Simulation summary

1. TaH2I3 + SiH4 → TaH3I2 + SiH3I (gas-phase ligand exchange): transition-state theory with Eckart tunneling on ωB97M-V//ωB97X-D3(BJ) (remark: not checked against measurements) log10(k∞/k_coll) at 100 °C -15.9, log10(k∞/k_coll) at 200 °C -13.5, log10(k∞/k_coll) at 300 °C -11.9, log10(k∞/k_coll) at 400 °C -10.7
2. protonolysis channel of the gas-phase In(CH3)3 + (CH3)3CNH2 reaction leading to In((CH3)3CNH)(CH3)2 + CH4: transition-state theory with Eckart tunneling on ωB97M-V//ωB97X-D3(BJ) (remark: this method missed its lab check on rates) log10(k∞/k_coll) at 100 °C -14.7, log10(k∞/k_coll) at 200 °C -13.1, log10(k∞/k_coll) at 300 °C -12.0, log10(k∞/k_coll) at 400 °C -11.1